| Formula | System | Method | Remark | Result |
|---|---|---|---|---|
| SiHCl3* scission to SiCl3* + H* on Si-terminated PtSi (011) (axis convention b < a < c) precovered by 17.7 Pt nm⁻² | surface cell area 1.58 nm² | harmonic transition-state theory on RPBE//rev-vdW-DF2 | the saddle is mainly another motion than the bond's breaking; may be too fast, as any rise to the separated fragments isn't counted | base-10 logarithm of the reactive sticking coefficient at 300 °C -7.1 |
| the reaction Ir(CH2CHCHCH2)(Cp)* → Ir(CH2CHCCH2)(Cp)* + H* on Ir(111) precovered with 5.6 NH per nm² | 1.61 nm² cell | harmonic transition-state theory on rev-vdW-DF2 | this method missed its lab check on clean surfaces' barriers; the layer has a lower arrangement that the search missed; counts from the reactant's rearranged layer; the top may be too high, as its layer is in a higher form than the reactant's; the search may have missed a lower arrangement of the layer; any barrier to entering the layer is left out; may be too fast, as any rise to the separated fragments isn't counted | log10 of the unblocked reaction probability per gas-surface encounter at 300 °C (no blocking by the layer) -6.1 |
| SiH2Cl2* → SiH2Cl* + Cl* on Rh(100) | - | harmonic transition-state theory on rev-vdW-DF2 | this method missed its lab check on barriers; it probably has a faster way to split; no saddle was found on the path; a reactant or product has no intact minimum; further bonds break past the saddle | base-10 logarithm of the reactive sticking coefficient at 300 °C 0.0 |
| reaction CoCp(CO)2* → Co(CO)2* + (Cp)* on Co/Si-terminated CoSi(100) precovered with 5.1 CH3 per nm² | surface cell area 1.56 nm² | harmonic transition-state theory on RPBE//rev-vdW-DF2 | DFT didn't follow the whole path; may be too fast, as any rise to the separated fragments isn't counted | log10 of the unblocked reaction probability per gas-surface encounter at 300 °C (no blocking by the layer) -18.0 |
| Si2H6* → 2 SiH3* reaction on silicon-terminated NiSi2(111) carrying a 7.8 nm⁻² CO precoverage | surface cell area 1.15 nm² | harmonic transition-state theory on rev-vdW-DF2 | this method missed its lab check on clean surfaces' barriers; the layer has a lower arrangement that the search missed; counts from the reactant's rearranged layer; the top may be too high, as its layer is in a higher form than the reactant's; the layer is metastable | log10 of the unblocked reaction probability per gas-surface encounter at 300 °C (no blocking by the layer) -12.0 |
| the reaction TiCpCl3* → TiCl3* + (Cp)* on Al-terminated γ-TiAl(110) precovered with 19.0 Ti per nm² | 1.37 nm² cell | harmonic transition-state theory on optB88-vdW//rev-vdW-DF2 | the same calculation in rev-vdW-DF2 missed its lab check on clean surfaces' barriers; the barrier may be far too high, as the path may not begin at the reactant's lowest pose; the surface itself rearranges; the layer rearranges into a lower form than its reference; the path may rise further; only an estimate, as no saddle converged; may be too fast, as any rise to the separated fragments isn't counted | base-10 logarithm of the reactive sticking coefficient at 300 °C 0.0 |
| elementary step IrCl(CO)3* → Ir(CO)3* + Cl* on the Si-precovered (7.6 per nm²) Si-terminated IrSi(011) surface, axes b < a < c | surface cell area 1.57 nm² | harmonic transition-state theory on RPBE//rev-vdW-DF2 | no saddle, as the path falls straight to the products; may be too fast, as any rise to the separated fragments isn't counted | base-10 logarithm of the reactive sticking coefficient at 300 °C 0.0 |
| the reaction NH3* → NH2* + H* on Mo(321) precovered with 9.0 CO per nm² | 1.11 nm² cell | harmonic transition-state theory on optB88-vdW//rev-vdW-DF2 | the same calculation in rev-vdW-DF2 missed its lab check on clean surfaces' barriers; the layer has a lower arrangement that the search missed; the search may have missed a lower arrangement of the layer; any barrier to entering the layer is left out | log10 of the unblocked reaction probability per gas-surface encounter at 300 °C (no blocking by the layer) -2.4 |
| reaction (CH3)2NNH2* → CH3N(CH2)NH2* + H* on Ru(0001) precovered with 2.9 TMM per nm² | 1.02 nm² cell, tmm: trimethylenemethane | harmonic transition-state theory on RPBE//rev-vdW-DF2 | the barrier may be too high, as the path starts above the reactants' lowest state; may be too fast, as any rise to the separated fragments isn't counted | log10 of the unblocked reaction probability per gas-surface encounter at 300 °C (no blocking by the layer) -29.3 |
| reaction Cu(Me-amd)* → Cu(CH3NC(CH3)NCH2)* + H* on Al-terminated θ-CuAl2(001) precovered with 6.2 C2H5 per nm² | 1.46 nm² cell, Me-amd: N,N'-dimethylacetamidinate | harmonic transition-state theory on rev-vdW-DF2 | this method missed its lab check on clean surfaces' barriers; the layer has a lower arrangement that the search missed; the surface itself rearranges; the layer rearranges into a higher form than its reference, and a lower one may exist; may be too fast, as any rise to the separated fragments isn't counted | log10 of the unblocked reaction probability per gas-surface encounter at 300 °C (no blocking by the layer) -0.1 |
| elementary step AlH(CH3)2* → AlH(CH3)* + CH3* over the Al termination of Al3Ti(110) in the presence of preadsorbed iodine (6.4 atoms/nm²) | surface cell area 1.4 nm² | harmonic transition-state theory on RPBE//rev-vdW-DF2 | the layer has a lower arrangement that the search missed; the surface itself rearranges; counts from the reactant's rearranged layer; any barrier to entering the layer is left out | log10 of the unblocked reaction probability per gas-surface encounter at 300 °C (no blocking by the layer) -13.6 |
| reaction Ru(EtCp)2* → Ru(cyclo[C(CHCH3)CHCHCHCH])(EtCp)* + H* on Al-terminated RuAl(100) precovered with 2.5 CH3 per nm² | surface cell area 1.61 nm² | harmonic transition-state theory on optB88-vdW//rev-vdW-DF2 | the same calculation in rev-vdW-DF2 missed its lab check on clean surfaces' barriers; any barrier to entering the layer is left out; may be too fast, as any rise to the separated fragments isn't counted | log10 of the unblocked reaction probability per gas-surface encounter at 300 °C (no blocking by the layer) -5.5 |
| elementary step SiH2I2* → SiHI2* + H* on the Si termination of TaSi2(10-12) at 7.9 nm⁻² Br precoverage | surface cell area 1.53 nm² | harmonic transition-state theory on optB88-vdW//rev-vdW-DF2 | the same calculation in rev-vdW-DF2 missed its lab check on clean surfaces' barriers; the layer has a lower arrangement that the search missed; the surface itself rearranges; the layer rearranges into a higher form than its reference, and a lower one may exist; may include a further rebuilding of the surface; the barrier may be far too high, as the top wasn't joined to the reactant; no saddle, as the path falls straight to the products | log10 of the unblocked reaction probability per gas-surface encounter at 300 °C (no blocking by the layer) -20.1 |
| MoO2Br2(ads) → MoO2Br(ads) + Br(ads) on Si-terminated Mo3Si(110), CH3-precovered at 7.4 nm⁻² | surface cell area 1.35 nm² | harmonic transition-state theory on rev-vdW-DF2 | this method missed its lab check on clean surfaces' barriers; the layer has a lower arrangement that the search missed; the surface itself rearranges; the layer rearranges into a higher form than its reference, and a lower one may exist; may be too fast, as any rise to the separated fragments isn't counted | log10 of the unblocked reaction probability per gas-surface encounter at 300 °C (no blocking by the layer) -9.2 |
| SiH3Cl* → SiH2Cl* + H* on Si-terminated C54-TiSi2(111) with 15.4 F/nm² preadsorbed | surface cell area 1.36 nm² | harmonic transition-state theory on optB88-vdW//rev-vdW-DF2 | the same calculation in rev-vdW-DF2 missed its lab check on clean surfaces' barriers; the layer has a lower arrangement that the search missed; the barrier may be too high, as the path starts above the reactants' lowest state; the surface itself rearranges; counts from the reactant's rearranged layer; the top may be too high, as its layer is in a higher form than the reactant's; may include a further rebuilding of the surface | log10 of the unblocked reaction probability per gas-surface encounter at 300 °C (no blocking by the layer) -20.6 |
| dissociation of adsorbed W(CH3)6 into adsorbed W(CH3)5 and CH3 on the Si-terminated (112) surface of tetragonal WSi2 carrying 6.4 Cl atoms per nm² | surface cell area 1.24 nm² | harmonic transition-state theory on RPBE//rev-vdW-DF2 | the layer has a lower arrangement that the search missed; the surface itself rearranges; the layer rearranges into a higher form than its reference, and a lower one may exist; may include a further rebuilding of the surface; any barrier to entering the layer is left out; no saddle, as the path falls straight to the products; may be too fast, as any rise to the separated fragments isn't counted; further bonds break past the saddle | log10 of the unblocked reaction probability per gas-surface encounter at 300 °C (no blocking by the layer) -16.1 |
| elementary step Co(CO)3(NO)* → Co(CO)3* + NO* over the Si termination of CoSi2(111) in the presence of preadsorbed hydrogen (8.1 atoms/nm²) | surface cell area 1.12 nm² | harmonic transition-state theory on rev-vdW-DF2 | this method missed its lab check on clean surfaces' barriers; counts from the reactant's rearranged layer; the top may be too high, as its layer is in a higher form than the reactant's; any barrier to entering the layer is left out; DFT didn't follow the whole path; may be too fast, as any rise to the separated fragments isn't counted | log10 of the unblocked reaction probability per gas-surface encounter at 300 °C (no blocking by the layer) -4.9 |
| elementary step SiH3CH3* → CH3* + SiH3* over the Si termination of NbSi2(10-12) in the presence of preadsorbed iodine (5.2 atoms/nm²) | surface cell area 1.53 nm² | harmonic transition-state theory on RPBE//rev-vdW-DF2 | the surface itself rearranges; the layer rearranges into a higher form than its reference, and a lower one may exist; a lower path, on which other bonds change too, may exist | log10 of the unblocked reaction probability per gas-surface encounter at 300 °C (no blocking by the layer) -26.9 |